Simulation summary

Compound	Case	Method	Result
gaseous C2F5CH2OH⁺	doublet, cation of: 2,2,3,3,3-pentafluoro-1-propanol	ωB97X-D3(BJ)	Hirshfeld fragment charge q(OH) 0.22 e; Hirshfeld fragment charge q(CH₂) 0.35 e; minimum Hirshfeld atomic charge among C atoms with no attached H 0.20 e; highest Hirshfeld atomic charge of any C without C–H bonds 0.23 e; least positive Hirshfeld partial charge among the fluorine atoms -0.03 e; maximum Hirshfeld partial charge among the F atoms 0.04 e
gaseous C2F5CH2OH	name: 2,2,3,3,3-pentafluoro-1-propanol	ωB97X-D3(BJ)	Hirshfeld fragment charge q(OH) -0.04 e; Hirshfeld fragment charge q(CH₂) 0.10 e; minimum Hirshfeld atomic charge among C atoms with no attached H 0.09 e; highest Hirshfeld atomic charge of any C without C–H bonds 0.20 e; least positive Hirshfeld partial charge among the fluorine atoms -0.08 e; maximum Hirshfeld partial charge among the F atoms -0.07 e
gaseous HCOOH	name: formic acid	ωB97X-D3(BJ)	Hirshfeld fragment charge q(OH) 0.02 e; Hirshfeld fragment charge q(CH) 0.26 e; charge from Hirshfeld population analysis on the O atom with no H attached -0.28 e